DFT results

Q: What does r2SCAN meta-GGA give for tetragonal barium bismuth oxide Ba7Bi3O2 (I4/mmm, tetragonal)?
A: The magnetization M is 0.0 μ_B/atom.

Q: What does r2SCAN meta-GGA give for triclinic Li2Mg2Si5O13 (P-1, triclinic)?
A: The calculated density is 2.75 g/cm³, the E_compound − E_competing phases is 23 meV atom⁻¹ and the cohesive energy is 5.98 eV atom⁻¹.

Q: What does r2SCAN meta-GGA give for the (10-14) surface of rhombohedral Ta-W compound Ta2W5 (R-3m, rhombohedral)?
A: The surface energy σ is 3.6 J m⁻².

Q: What does r2SCAN meta-GGA give for Sr3CaIr2O9 (P-3m1) (remark: the magnetic order is undecided)?
A: The maximum on-site magnetic moment is 0.82 μ_B, the saturation magnetization is 0.00 T, the unsigned degree of spin polarisation at E_F is 0.00 % and the FM stabilisation energy against the most favourable competing order is -6 meV per magnetic atom.

Q: What does r2SCAN meta-GGA give for rhombohedral hafnium nitride Hf4N3 (R-3m, rhombohedral)?
A: The α²F-weighted log-average phonon energy from r2SCAN is 25.6 meV, the r2SCAN London penetration depth λ_L in the clean limit is 58 nm, the ξ_clean (r²SCAN) is 178 nm, the relative spread of the superconducting gap Δ_k across the Fermi surface in r2SCAN is 67 % and the λ⟨ω²⟩ (r2SCAN) is 792 meV².

Task: estimate the Boltzmann equation in r2SCAN+U+rVV10, with Ca's mass set to 200 result for monoclinic calcium vanadium oxide Ca2V3O8 (C2/m, monoclinic) (temperature: 300, grain: 50, mass of: Ca, mass: 200.0) (remark: without scattering by spins).
Answer: lattice thermal conductivity along the b axis at room temperature (BTE, r2SCAN+U) with the atomic mass of one element modified 4.57 W/(m K), r²SCAN+U Boltzmann transport lattice thermal conductivity κ_lat along c at room temperature with one element assigned a different mass 5.32 W/(m K) and mean LTC at room temperature and 50 nm grain size from BTE calculations in r2SCAN with a Hubbard U correction after changing one element's atomic mass 2.78 W/(m K)

Q: What does AMSET without the carriers' screening of phonons (r2SCAN's bands fitted to HSE06's, with spin-orbit coupling) give for TiGe2O6 (P42/mnm) (temperature: 900, bands: hse06, carriers: holes, doping: 19)?
A: The AMSET-calculated hole mobility μ_h at 900 K is 2 cm2/V·s, the second-best-axis μ_p at 900 K computed with AMSET is 2 cm2/V·s, the POP share of the total hole scattering rate at 900 K (pure crystal) is 100 %, the hole POP scattering rate at 900 K (undoped crystal) is 579.5 per ps, the AMSET carrier mobility at a p-type doping level of 10¹⁹ cm⁻³ and T = 900 K is 2 cm2/V·s and the p-type conductivity at p = 10¹⁹ cm⁻³ and 900 K (AMSET) is 3 S/cm.

Q: What does r2SCAN meta-GGA give for Li2Cr2O7 (C2/c)?
A: The electronic contribution to the dielectric constant is 3.28, the wavenumber of the softest optical phonon is 58 cm⁻¹ and the highest Γ-point phonon frequency including LO–TO splitting is 1062 cm⁻¹.

Task: estimate the Boltzmann equation in r2SCAN+rVV10 result for orthorhombic Sr-Ca-Sn compound SrCaSn (Pnma, orthorhombic).
Answer: fractional contribution of intermode tunnelling to κ_ph at room temperature from the phonon Boltzmann equation in r2SCAN 4.97 %, r2SCAN Boltzmann-transport lattice thermal conductivity anisotropy (highest/lowest direction) at room temperature 1.23, r2SCAN BTE phonon thermal conductivity κ_ph in the direction of poorest heat conduction at room temperature 1.98 W/(m K), mean relative phonon linewidth at room temperature (dispersion-corrected r2SCAN) 1.3 % and directionally averaged lattice thermal conductivity κ_L at room temperature from the r2SCAN phonon BTE 2.17 W/(m K)

Q: What does r2SCAN+rVV10 give for cubic barium indium oxide Ba12In3O4 (Im-3, cubic)?
A: The width of the energy window where the principal components of Re ε differ in sign is 0.00 eV, the chroma C* is 1, the CIELAB lightness is 68, the colour coordinate a* is -1, the b* value is 0.0 and the minimum plasma frequency over polarization directions is 1.71 eV.

Task: estimate the r2SCAN meta-GGA result for LaTaN3 (C2/m).
Answer: calculated density 8.11 g/cm³, E_compound − E_competing phases 89 meV atom⁻¹ and cohesive energy 6.59 eV atom⁻¹

Q: What does HSE06 hybrid DFT give for rhombohedral tricalcium aluminate (Ca3Al2O6) (R3c, rhombohedral)?
A: The computed direct band gap is 5.61 eV, the calculated density is 3.01 g/cm³ and the E_compound − E_competing phases is 35 meV atom⁻¹.
Measurements on Ca3Al2O6 (Pa-3) find a density of 3 g/cm³ (specific gravity).

Q: What does r2SCAN meta-GGA give for SmZnAsO (P4/nmm)?
A: The formation energy from the elements is -2.0 eV atom⁻¹.

Q: What does HSE06 hybrid DFT give for monoclinic Cu2Ga2Te3S (C2, monoclinic)?
A: The computed energy gap is 1.4 eV.

Task: estimate the r2SCAN+rVV10 result for orthorhombic cadmium beryllium sulfide CdBeS2 (Pna2_1, orthorhombic).
Answer: calculated density 4.07 g/cm³, E_compound − E_competing phases 24 meV atom⁻¹ and cohesive energy 3.82 eV atom⁻¹

Task: estimate the r2SCAN meta-GGA result for the (103) surface of SrCu4Si3 (P4/mmm).
Answer: surface energy σ 1.0 J m⁻²

Task: estimate the r2SCAN meta-GGA result for tetragonal cesium copper selenide CsCu4Se3 (P4/mmm, tetragonal).
Answer: cell volume per atom 21 Å3/atom

Q: What does r2SCAN meta-GGA give for α-rhodium sesquioxide (temperature: 300, grain: 20)?
A: The r2SCAN BTE lattice thermal conductivity along c at room temperature is 67.10 W/(m K).

Task: estimate the r2SCAN0 result for cubic Ba2LuSbO6 (Fm-3m, cubic).
Answer: computed direct band gap 6.99 eV, calculated density 7.69 g/cm³ and E_compound − E_competing phases -125 meV atom⁻¹

Q: What does DFT (PBEsol) give for trigonal titanium tin oxide Ti2SnO6 (P-31m, trigonal) (temperature: 300, grain: 20)?
A: The κ_L in the highest-conductivity direction (BTE, PBEsol, 300 K) is 7.28 W/(m K), the orientation-averaged κ_ph at room temperature with all elements monoisotopic, from PBEsol Boltzmann transport is 7.18 W/(m K), the 4ph share of the total scattering rate of heat-carrying phonons in a PBEsol phonon BTE calculation at room temperature is 13.4 %, the MFP above which phonons contribute half of κ_L at room temperature from the Boltzmann transport equation with PBEsol is 47.6 nm, the lattice thermal conductivity along the a axis at room temperature from the Boltzmann transport equation with the PBEsol functional is 7.28 W/(m K) and the BTE-calculated LTC parallel to the b axis at room temperature using the PBEsol functional is 7.28 W/(m K).

Task: estimate the r2SCAN meta-GGA result for the (100) surface of SiTeS (P21/c).
Answer: E_vac − E_VBM 5.9 eV

Q: What does r2SCAN meta-GGA give for the (0 1 0) surface of orthorhombic tungsten cobalt boride W2CoB2 (Immm, orthorhombic) (ISPIN = 1)?
A: The surface energy σ is 3.5 J m⁻².

Q: What does HSE06, with r2SCAN's spin-orbit correction give for monoclinic GeSiSe3 (C2/m, monoclinic)?
A: The computed band gap energy E_g of the photodiode material is 1.54 eV.

Q: What does r2SCAN meta-GGA give for tetragonal La-Mg-Tl compound LaMg4Tl2 (P4_2/mnm, tetragonal)?
A: The calculated density is 6.01 g/cm³, the E_compound − E_competing phases is 7 meV atom⁻¹, the cohesive energy is 2.38 eV atom⁻¹ and the DOS(E_F) is 0.52 per eV per atom.